Computed values

wurtzite GaN alloyed with Ca and Nb at 25% and 12.5% of the cation sites, respectively, fully relaxed, single Ga₃₀Ca₁₂Nb₆N₄₈ SQS by LDA (remark: the same calculation in r2SCAN+rVV10 missed its lab check) => optical dielectric constant normal to the c-axis 6.58, extraordinary component of the high-frequency dielectric tensor, E ∥ c 6.62